First-principles data

Rb$_2$MoSe$_2$S [C2/m, monoclinic] was studied in r²SCAN+rVV10 shifted to the HSE06 gap, where its direct absorption coefficient at 589 nm equals 3.3 per μm.
The 193Ir Mössbauer spectrum of Y$_2$FeIrAl$_4$ [Amm2, orthorhombic] was studied in DFT (r2SCAN), where its iridium quadrupole splitting Δ equals 0.88 mm/s, its iridium electric field gradient (V$_{zz}$) equals 5.49 ×10²¹ V/m² and its Ir-site field-gradient asymmetry parameter equals 0.49.
KPuO2(CO3) [P63/mmc] (at 300 K) was studied in DFT (r2SCAN), where its lattice contribution to the thermal conductivity parallel to a equals 3.5 W/(m·K), its lattice thermal conductivity along [010] equals 3.5 W/(m·K) and its lattice part of the thermal conductivity along c equals 1.2 W/(m·K).
Antisite Hf on the Si sublattice (HfSi) in hexagonal SrHfSi3O9 [P-6c2, no. 188] was studied in r²SCAN with HSE06 band edges, where its (-1/0) defect level below the bottom of the conduction band equals 0.39 eV.
Within r²SCAN+rVV10, the 197Au Mössbauer spectrum of Cs$_2$Au$_2$ThSe$_4$ [C2/m, monoclinic] is found to have a gold quadrupole splitting Δ of 3.40 mm/s, a gold electric field gradient (V$_{zz}$) of 31.8 ×10²¹ V/m² and an Au-site field-gradient asymmetry parameter of 0.23.
Ni2IrTe4 [C2/m] was studied in DFT (r2SCAN), where its magnitude of e²qQ/h at the Ir site equals 89.1 MHz and its highest-frequency Ir NQR line equals 45.0 MHz.
Ta$_2$Pd$_9$Au [P4/mmm, tetragonal] was studied in DFT (r2SCAN), where its magnitude of e²qQ/h at the Au site equals 55.5 MHz and its highest-frequency Au NQR line equals 27.7 MHz.
La$_2$Pd$_3$AuSi$_4$ [P$\bar{4}$m2, tetragonal] was studied in DFT (r2SCAN), where its gold electric field gradient (V$_{zz}$) equals -8.30 ×10²¹ V/m² and its Au-site field-gradient asymmetry parameter equals 0.00.
ThIrSi3 [I4mm] was studied in DFT (r2SCAN), where its iridium electric field gradient (V$_{zz}$) equals -4.34 ×10²¹ V/m² and its Ir-site field-gradient asymmetry parameter equals 0.00.
rock-salt lithium fluoride was studied in LAK, where its elastic stiffness constant C$_{33}$ equals 137 GPa.
Within r²SCAN + spin-orbit coupling, Cr$_2$RuN [R3m, rhombohedral] is found to have a magnetic anisotropy constant K of 0.14 MJ/m³ and an E$_{MCA}$ of 0.019 meV per magnetic atom.
the GeBi$_2$Te$_4$/HfSe$_2$ vdW heterojunction was studied in HSE06 with a spin-orbit shift, where its theoretical band gap of the bottom layer equals 1.132 eV and its theoretical band gap of the top layer equals 0.532 eV.
The Mössbauer hyperfine parameters of 197Au in monoclinic Ag5AuTe3 [C2/c, no. 15] was studied in DFT (r2SCAN), where its gold quadrupole splitting Δ equals -0.73 mm/s, its gold electric field gradient (V$_{zz}$) equals -6.83 ×10²¹ V/m² and its Au-site field-gradient asymmetry parameter equals 0.18.
Electrons in Y$_6$Ge$_3$S$_{14}$ [P3, trigonal] was studied in HSE06 + spin-orbit coupling, where its (PF/τ)_max (300 K) equals 12 ×10¹⁰ W/(m K² s), its (PF/τ)_max (600 K) equals 19 ×10¹⁰ W/(m K² s) and its (PF/τ)_max (900 K) equals 23 ×10¹⁰ W/(m K² s).
Within r²SCAN + spin-orbit coupling, Ca$_2$FeIr$_2$ [Immm, orthorhombic] is found to have a magnetic anisotropy constant K of 0.42 MJ/m³ and an E$_{MCA}$ of 0.26 meV per magnetic atom.
TlCoPaS$_3$ [Cmcm, orthorhombic] was studied in hybrid DFT (HSE06), where its theoretical bandgap energy equals 1.2 eV.
Within r²SCAN + spin-orbit coupling, LiAlCr4S8 [F-43m] is found to have a chromium orbital moment m$_{orb}$ for S ∥ c of -0.016 Bohr magnetons.
Ti$_2$Mn$_2$Ir$_2$AlSi [P$\bar{4}$m2, tetragonal] was studied in r²SCAN + spin-orbit coupling, where its magnetic anisotropy constant K equals 0.25 MJ/m³ and its E$_{MCA}$ equals 0.33 meV per magnetic atom.
Sc$_3$Co$_2$Ru [P4/mmm, tetragonal] was studied in DFT (r2SCAN), where its mean spins by Hirshfeld partitioning (Co) equals 1.06 μB.
Within GW (G₀W₀@HSE06), Fe$_2$VAl [Fm$\bar{3}$m, cubic] is found to have a theoretical minimum direct energy gap of 0.53 eV.
Within DFT (r2SCAN), palladium(II) disulfate [P2$_1$/c, monoclinic] is found to have a per-axis rms displacement of Pd atoms from equilibrium at 0 K of 0.039 Å, a per-axis rms displacement of S atoms from equilibrium at 0 K of 0.043 Å and a per-axis rms displacement of O atoms from equilibrium at 0 K of 0.064 Å.
Interstitial Pb in Li8PbO6 [R-3] was studied in hybrid DFT (HSE06) (remark: further charges may be stable), where its (+2/+4) defect level above the top of the valence band equals 1.70 eV, its (+2/+4) defect level below the bottom of the conduction band equals 2.39 eV, its (0/+2) defect level above the top of the valence band equals 3.06 eV and its (0/+2) defect level below the bottom of the conduction band equals 1.03 eV.
The 197Au Mössbauer spectrum of PdAu$_2$Bi$_4$ [R$\bar{3}$m, rhombohedral] was studied in r²SCAN+rVV10, where its gold quadrupole splitting Δ equals -0.38 mm/s, its gold electric field gradient (V$_{zz}$) equals -3.63 ×10²¹ V/m² and its Au-site field-gradient asymmetry parameter equals 0.00.
Within r²SCAN + spin-orbit coupling, MnRhPdIn [I$\bar{4}$m2, tetragonal] is found to have a magnetic anisotropy constant K of 0.38 MJ/m³ and an E$_{MCA}$ of 0.15 meV per magnetic atom.
trigonal BaTiIrO6 [P312, no. 149] was studied in DFT (r2SCAN), where its rms vibrational amplitude of barium in the c direction at 298 K equals 0.081 Å, its root-mean-square displacement of barium perpendicular to the c axis at 298 K equals 0.112 Å, its rms vibrational amplitude of titanium in the c direction at 298 K equals 0.119 Å, its root-mean-square displacement of titanium perpendicular to the c axis at 298 K equals 0.079 Å, its rms vibrational amplitude of iridium in the c direction at 298 K equals 0.090 Å and its root-mean-square displacement of iridium perpendicular to the c axis at 298 K equals 0.070 Å.
copper cadmium germanium sulfide [I$\bar{4}$2m, tetragonal] was studied in DFT (r2SCAN), where its polaron-renormalized hole effective mass equals 1.0 m₀.
CuCr$_4$RhSe$_8$ [F$\bar{4}$3m, cubic] was studied in DFT (r2SCAN), where its magnetic moment per atom equals 0.7 μB per atom.
Mn on W's site in WSb2O6 [P-1] (site 2i at 0.23 0.27 0.01, in the growth that favours it most) was studied in r²SCAN with HSE06 band edges (remark: further charges may be stable), where its formation energy in the -2 charge state with the Fermi level at the valence band maximum equals 5.18 eV and its formation energy in the -3 charge state with the Fermi level at the valence band maximum equals 6.68 eV.
Within DFT (r2SCAN), ordered Na$_{0.5}$Li$_{1.5}$Ge [Pnma, orthorhombic] is found to have a fraction of daylight transmitted by a 10-nm-thick film of 59 %.
Within r²SCAN+rVV10, the TiAl$_3$(112)/SiO$_2$(101) [P4$_1$2$_1$2] interface (remark: this method failed a lab check: work of separation) is found to have an interfacial work of separation of 1.78 J m⁻².
Ca$_3$Pu$_2$TiN$_6$ [Cm, monoclinic] was studied in DFT (r2SCAN), where its spontaneous magnetization equals 0.56 T.
Within DFT (r2SCAN), HfPd4Pt4 [I4/mmm] is found to have a platinum electric field gradient (V$_{zz}$) of -4.81 ×10²¹ V/m² and a Pt-site field-gradient asymmetry parameter of 0.71.